Computed values

When Pb4ZnSe5 (space group R-3m) (fixed Pb4CdSe5 cell) is calculated with HSE06 hybrid DFT, the mean nearest-neighbour distance is 3.008 angstrom and the avg. NN distance at the Zn site (6 neighbors) is 2.829 angstrom.
When Ti3MoCo2Si3 (space group Amm2) (+2% biaxial strain in (001), no Poisson relaxation) is calculated with r2SCAN meta-GGA, the mean nearest-neighbour distance is 2.444 angstrom, the distance from cobalt to the closest atom in its first coordination shell is 2.315 angstrom and the first-shell Co bond distance (max.) is 2.415 angstrom.
We ran HSE06 hybrid DFT on K3SbO4 (space group P-43n) (-4.5% biaxial strain in (001), no Poisson relaxation) and found that its mean nearest-neighbour distance is 2.138 angstrom, its distance from potassium to the closest atom in its first coordination shell is 2.569 angstrom and its first-shell K bond distance (max.) is 2.652 angstrom.
When Pd2Cd (space group C2/m) (on the lattice of Pd2In) is calculated with r2SCAN meta-GGA, the mean nearest-neighbour distance is 2.782 angstrom and the avg. NN distance at the Cd site (12 neighbors) is 2.874 angstrom.